Computed values

Calculations on MnRh2 (Pnma) with r²SCAN yield a volume of 13.7 Å³/atom.